First-principles data

When a surface W atom (bonded to 10 W, and to Ti of the adsorbate; level with the adsorbate-free surface's top heavy atom; one of 2 alike) beside the adsorbed product of the step Ti(NMe2)3* → Ti(NMe2)2* + NMe2* (earlier: Ti(NMe2)4 dissociates at its bond to NMe2) on clean W(110) (coverage 0.88 per nm²) is calculated with r2SCAN on r2SCAN+rVV10 geometries (remark: the product may have lower forms), the Bader charge of W (ground state) is -0.28 e, the Bader charge of W (with the core hole, counting its charge) is -0.90 e and the range of the initial-state W 4f7/2 shifts over the like atoms (highest less lowest) is 0.11 eV.